PaPbSb in P4/nmm, #129 was studied in r2SCAN+rVV10, where its ΔE$_f$ equals -0.4 eV per atom.
3R-tantalum diselenide was studied in optB86b-vdW, where its ΔE$_f$ equals -0.8 eV per atom.
Within r2SCAN+D4, GaTeI$_7$ in Cm, #8 is found to have a ΔE$_f$ of -0.3 eV per atom.
Within r2SCAN+D4, AgPS$_3$ in C2/m, #12 is found to have a ΔE$_f$ of -0.2 eV per atom.
Sr$_2$AgO$_3$ in Immm, #71 was studied in DFT-r2SCAN, where its ΔE$_f$ equals -2.1 eV per atom.
YPdAs in Pnma, #62 was studied in DFT-r2SCAN, where its ΔE$_f$ equals -1.3 eV per atom.
Within DFT-r2SCAN, Cu$_4$TiS$_4$ in I-42m, #121 is found to have a ΔE$_f$ of -0.6 eV per atom.
NaTlO$_2$ in R-3m, #166 was studied in r2SCAN+rVV10, where its ΔE$_f$ equals -1.3 eV per atom.
Within DFT-r2SCAN, TlGaO$_2$ in P2$_1$2$_1$2$_1$, #19 is found to have a ΔE$_f$ of -1.6 eV per atom.
Within r2SCAN+rVV10, iron(II,III) sulfide in C2/m, #12 is found to have a ΔE$_f$ of -0.5 eV per atom.
cesium calcium chloride in R-3c, #167 was studied in r2SCAN+rVV10, where its ΔE$_f$ equals -2.7 eV per atom.
Within DFT-r2SCAN, PdBe$_3$ in P6$_3$/mmc, #194 is found to have a ΔE$_f$ of -0.3 eV per atom.